Computed values

CsRb2PuBr5 [Immm] / r2SCAN+rVV10 / Pu spin moment magnitude (with SOC): 5.22 μ_B / total spin magnetization with SOC: 5.83 μB per formula unit
Mn3Cm2Sb3O14 [C2/m] / r2SCAN+U / heat of formation: -2.29 eV per atom
CuSb2F8 [C2/m] / r2SCAN+U+rVV10 / magnitude of the Sb quadrupole coupling constant: 359 MHz / position of the highest-frequency peak in the antimony NQR spectrum: 99.8 MHz
Mg30NiNbO32 [P4/mmm, tetragonal] / r2SCAN+U / average Bader charge of Mg: 1.74 e / average Bader charge of Ni: 1.25 e / average Bader charge of Nb: 1.39 e / average Bader charge of O: -1.72 e
Y2Rh2Zn [C2/c, monoclinic] / DFT-r2SCAN / ρλ product along the least favorable axis: 24.9 ×10⁻¹⁶ Ω m²
MgIrP [Pnma] / DFT-r2SCAN / average Bader charge of Mg: 1.67 e / average Bader charge of Ir: -1.05 e / average Bader charge of P: -0.62 e
Zr6NiIr5 [Immm, orthorhombic] / DFT-r2SCAN / N(EF) including spin-orbit coupling: 0.64 per eV per atom / E_coh with spin-orbit coupling: 6.62 eV per atom
K4SnSb2F14 [P-1, triclinic] / DFT-HSE06 / calculated min. direct gap: 5.73 eV / calculated band gap including spin-orbit coupling: 5.72 eV / calculated min. direct gap (incl. SOC): 5.72 eV
Sr3InO [Pm-3m] / r2SCAN+rVV10 / bulk elastic modulus: 44 GPa
RbBa2Mn2F11 [I4/mmm, tetragonal] / r2SCAN+U / nearest-neighbour Mn–F distance: 1.87 Å / nearest-neighbour Ba–F distance: 2.81 Å / nearest-neighbour Rb–F distance: 3.08 Å
Sr2MnGe2O7 [P-421m] / r2SCAN+U / manganese 3d occupation number per atom: 5.2 / barycentre of the filled part of the Mn 3d band referenced to the valence band edge Ev: -1.74 eV / germanium 4s occupation number per atom: 0.5 / barycentre of the filled part of the Ge 4s band referenced to the valence band edge Ev: -7.76 eV / germanium 4p occupation number per atom: 1.0 / barycentre of the filled part of the Ge 4p band referenced to the valence band edge Ev: -4.85 eV
Cs2NpV3F12 [C2/m, monoclinic] / r2SCAN+U / principal EFG component Vzz at the Cs site: -6.22 ×10²¹ V/m² / asymmetry parameter of the electric field gradient at Cs: 0.08 / magnitude of the Cs quadrupole coupling constant: 0.516 MHz / position of the highest-frequency peak in the cesium NQR spectrum: 0.111 MHz